DFT results

With r²SCAN+rVV10, we obtain for α-In2Se3-like monolayer Ga2Se3 (-4% biaxial strain, polarization reversed uniformly at fixed lattice, starting configuration fourfold-coordinated metal at the bottom, sixfold-coordinated on top, s over all atoms) (remark: not checked against measurements) a relative energy at s = 2.1 Å of 99.3 meV per 5-atom cell.
Calculations on a Zn atom (neighbours O at 1.92, 1.98, 2.08 and 2.11 Å; nearest metal Zn at 2.87 Å) in amorphous In-Ga-Zn oxide (In:Ga:Zn = 2:3:1) (defect-free, quenched sample 8) with r²SCAN (remark: not checked against measurements; a learned potential made the glass) yield an initial-state contribution to the Zn 1s binding energy shift from the average over Zn atoms in the defect-free film of 0.10 eV.